At the rev-vdW-DF2 level, tetragonal Sr$_{2}$Ca$_{2}$Bi$_{2}$S (space group I4/mmm, #139) shows a lowest optical-branch frequency at the BZ center (negative for an imaginary mode) of 49.21 cm-1. At the PET-OMat-S (machine-learned potential) level, cubic V$_{6}$PtGa (space group Pm$\bar{3}$, #200) shows a lowest optical-branch frequency at the BZ center (negative for an imaginary mode) of 112.4 cm-1. At the r2SCAN level, orthorhombic Hf$_{3}$Mn$_{2}$In (space group Cmmm, #65) (remark: doubtful: a missing or small moment may come from starting with too little spin, or none) shows a calculated density of 11.98 g/cm^3, a mean nearest-neighbour distance of 2.717 Å, an a of 4.722 Å, a b-axis length of 13.54 Å, a lattice constant c of 3.294 Å and an average nearest-neighbor distance at the 12-coordinate Mn site of 2.956 Å. At the HSE06 level, SrAu4P2 (space group R-3m) shows a D(E) averaged from about 0.2 eV below to about 0.2 eV above E$_{F}$ of 0.120 states/eV per atom.